First-principles data

Within ωB97M-V//ωB97X-D3(BJ), the gas-phase silylation reaction AlH(CH3)2 + Si2Cl6 → Al(SiCl3)(CH3)2 + SiHCl3 (remark: not checked against measurements) is found to have a ΔH of reaction at 298 K of -16.8 kJ mol⁻¹, a Gibbs free energy of the products relative to the reactants at 100 °C and 1 bar of -23.2 kJ mol⁻¹, a Gibbs free energy of the products relative to the reactants at 200 °C and 1 bar of -24.9 kJ mol⁻¹, a Gibbs free energy of the products relative to the reactants at 300 °C and 1 bar of -26.6 kJ mol⁻¹ and a Gibbs free energy of the products relative to the reactants at 400 °C and 1 bar of -28.3 kJ mol⁻¹.
the gas-phase ligand exchange Ru(C2H5)Cp(CO)2 + Al(CH3)3 → Ru(CH3)Cp(CO)2 + Al(C2H5)(CH3)2 was studied in PBE0-D3(BJ)//ωB97X-D3(BJ) (remark: not checked against measurements), where its ΔH of reaction at 298 K equals 12.8 kJ mol⁻¹.
Within CCSD(T)//PBE0-D3(BJ), the gas-phase reaction Si(OiPr)4 → Si(OH)(OiPr)3 + propene (remark: not checked against measurements) is found to have an enthalpy change of the reaction at 298 K of 62.0 kJ mol⁻¹.
the gas-phase protolysis InCl3 + HCOOH → In(HCOO)Cl2 + HCl was studied in PBE0-D3(BJ)//ωB97X-D3(BJ), where its ΔH of reaction at 298 K equals 3.5 kJ mol⁻¹.
the gas-phase reaction V(NEtMe)4 + HF → VF(NEtMe)3 + HNEtMe was studied in ωB97M-V//PBE0-D3(BJ) (remark: not checked against measurements), where its enthalpy change of the reaction at 298 K equals -80.4 kJ mol⁻¹, its reaction free energy at 298 K and 1 bar equals -96 kJ mol⁻¹, its reaction free energy at 500 K and 1 bar equals -107 kJ mol⁻¹ and its reaction free energy at 700 K and 1 bar equals -118 kJ mol⁻¹.
Within optB88-vdW//PBE0-D3(BJ), the gas-phase reaction cyclo[C(CHCH2)CHCHCHCHCH] → cyclo[C(CCH2)CHCHCHCHCH] + H is found to have a molar reaction enthalpy at 298 K of 410.8 kJ mol⁻¹.
the gas-phase reaction [CH3][N]1[SiH]2[N]([CH3])[C]12[CH3] → [CH3][N]1[Si]2[N]([CH3])[C]12[CH3] + H was studied in RPBE//PBE0-D3(BJ) (remark: not checked against measurements), where its molar reaction enthalpy at 298 K equals 277.7 kJ mol⁻¹.
Within PW6B95-D3(BJ)//ωB97X-D3(BJ), the insertion reaction TaCl5 + SiH2 → Ta(SiH2Cl)Cl4 in the gas phase (remark: the same calculation in ωB97M-V missed its lab check on transition metals' reaction enthalpies; the bond is only partly broken in the product) is found to have a ΔH of reaction at 298 K of -209.9 kJ mol⁻¹.
the gas-phase reaction Al(C2H5)I2 → AlHI2 + C2H4 was studied in optB88-vdW//PBE0-D3(BJ) (remark: the same calculation in ωB97M-V missed its lab check), where its molar reaction enthalpy at 298 K equals 121.5 kJ mol⁻¹.
the gas-phase oxidative addition Rh(C2H4)Cp + SiH4 → RhH(C2H4)(SiH3)Cp was studied in ωB97M-V//ωB97X-D3(BJ) (remark: this method missed its lab check on transition metals' reaction enthalpies), where its ΔH of reaction at 298 K equals -165.1 kJ mol⁻¹, its Gibbs free energy of the products relative to the reactants at 100 °C and 1 bar equals -110.1 kJ mol⁻¹, its Gibbs free energy of the products relative to the reactants at 200 °C and 1 bar equals -95.2 kJ mol⁻¹, its Gibbs free energy of the products relative to the reactants at 300 °C and 1 bar equals -80.5 kJ mol⁻¹ and its Gibbs free energy of the products relative to the reactants at 400 °C and 1 bar equals -65.9 kJ mol⁻¹.
Within PW6B95-D3(BJ)//ωB97X-D3(BJ), the gas-phase protolysis MoF6 + HCOOH → Mo(HCOO)F5 + HF (remark: the same calculation in ωB97M-V missed its lab check on transition metals' reaction enthalpies) is found to have a ΔH of reaction at 298 K of 34.8 kJ mol⁻¹.
Within PBE0-D3(BJ)//ωB97X-D3(BJ), the ligand redistribution TaBr5(g) + Al(CH3)3(g) → Ta(CH3)Br4(g) + Al(CH3)2Br(g) (remark: not checked against measurements) is found to have a ΔH of reaction at 298 K of -40.4 kJ mol⁻¹.
the gas-phase reaction As(NMe2)3 + HF → AsF(NMe2)2 + HNMe2 was studied in ωB97M-V//PBE0-D3(BJ) (remark: not checked against measurements), where its enthalpy change of the reaction at 298 K equals -53.4 kJ mol⁻¹, its reaction free energy at 298 K and 1 bar equals -67 kJ mol⁻¹, its reaction free energy at 500 K and 1 bar equals -76 kJ mol⁻¹ and its reaction free energy at 700 K and 1 bar equals -84 kJ mol⁻¹.
the gas-phase reaction CH3CH2CH2CH2CH3 → CH3CH2CH2CH2 + CH3 was studied in r2SCAN-D4//PBE0-D3(BJ) (remark: not checked against measurements), where its molar reaction enthalpy at 298 K equals 336.3 kJ mol⁻¹.
Within PBE0-D3(BJ), the gas-phase reaction GeH3Et → GeH2 + C2H6 (remark: not checked against measurements) is found to have an enthalpy change of the reaction at 298 K of 139.0 kJ mol⁻¹ and a reaction entropy ΔS_r (298 K, 1 bar) of 137 J/(mol K).
the gas-phase reaction IrCl(CO)3 + N2H4 → Ir(NH2NH)(CO)3 + HCl was studied in r2SCAN-D4//ωB97X-D3(BJ) (remark: the same calculation in ωB97M-V missed its lab check on transition metals' reaction enthalpies), where its ΔH of reaction at 298 K equals 68.7 kJ mol⁻¹.
the gas-phase ligand exchange Cu(iPr-amd) + Zn(C2H5)2 → Cu(C2H5) + Zn(iPr-amd)(C2H5) (iPr-amd: N,N'-diisopropylacetamidinate) was studied in ωB97M-V//ωB97X-D3(BJ) (remark: not checked against measurements), where its ΔH of reaction at 298 K equals -28.7 kJ mol⁻¹, its Gibbs free energy of the products relative to the reactants at 100 °C and 1 bar equals -23.9 kJ mol⁻¹, its Gibbs free energy of the products relative to the reactants at 200 °C and 1 bar equals -22.4 kJ mol⁻¹, its Gibbs free energy of the products relative to the reactants at 300 °C and 1 bar equals -20.9 kJ mol⁻¹ and its Gibbs free energy of the products relative to the reactants at 400 °C and 1 bar equals -19.4 kJ mol⁻¹.
Within ωB97M-V//ωB97X-D3(BJ), the ligand redistribution WF6(g) + SiH(CH3)3(g) → WHF5(g) + SiF(CH3)3(g) (remark: not checked against measurements) is found to have a ΔH of reaction at 298 K of 13.8 kJ mol⁻¹, a Gibbs free energy of the products relative to the reactants at 100 °C and 1 bar of 0.0 kJ mol⁻¹, a Gibbs free energy of the products relative to the reactants at 200 °C and 1 bar of -3.2 kJ mol⁻¹, a Gibbs free energy of the products relative to the reactants at 300 °C and 1 bar of -6.3 kJ mol⁻¹ and a Gibbs free energy of the products relative to the reactants at 400 °C and 1 bar of -9.4 kJ mol⁻¹.
the gas-phase reaction AlFI2 → AlF + I2 was studied in ωB97M-V//PBE0-D3(BJ) (remark: not checked against measurements), where its molar reaction enthalpy at 298 K equals 314.5 kJ mol⁻¹.
Within ωB97M-V//PBE0-D3(BJ), the gas-phase reaction AlMe2(NiPr2) → AlMe2(NHiPr) + propene (remark: not checked against measurements) is found to have an enthalpy change of the reaction at 298 K of 58.5 kJ mol⁻¹, a reaction free energy at 298 K and 1 bar of 0.0 kJ mol⁻¹, a reaction free energy at 500 K and 1 bar of -40 kJ mol⁻¹ and a reaction free energy at 700 K and 1 bar of -78 kJ mol⁻¹.
the gas-phase reaction Hf(CH3O)3Cp + Si(OH)(CH3)(OSiH3)2 → Hf(OSi(CH3)(OSiH3)2)(CH3O)2Cp + CH3OH (second reactant: a molecular model of a silanol beside a methyl; surface modeled: a low-k organosilicate) was studied in ωB97M-V//ωB97X-D3(BJ) (remark: not checked against measurements), where its ΔH of reaction at 298 K equals -39.2 kJ mol⁻¹, its Gibbs free energy of the products relative to the reactants at 100 °C and 1 bar equals -16.4 kJ mol⁻¹, its Gibbs free energy of the products relative to the reactants at 200 °C and 1 bar equals -10.6 kJ mol⁻¹, its Gibbs free energy of the products relative to the reactants at 300 °C and 1 bar equals -4.8 kJ mol⁻¹ and its Gibbs free energy of the products relative to the reactants at 400 °C and 1 bar equals 1.0 kJ mol⁻¹.
Within ωB97M(2)//PBE0-D3(BJ), the gas-phase reaction Al(OMe)3 + NH3 → Al(NH2)(OMe)2 + MeOH (remark: not checked against measurements) is found to have an enthalpy change of the reaction at 298 K of 42.5 kJ mol⁻¹.
Within PBE0-D3(BJ)//ωB97X-D3(BJ), the ligand redistribution MoOCl4(g) + AlH3(g) → MoH(O)Cl3(g) + AlH2Cl(g) (remark: not checked against measurements) is found to have a ΔH of reaction at 298 K of -109.5 kJ mol⁻¹.
the gas-phase reaction TiI4 → TiI3 + I was studied in CCSD(T)//PBE0-D3(BJ) (remark: not checked against measurements), where its molar reaction enthalpy at 298 K equals 249.1 kJ mol⁻¹.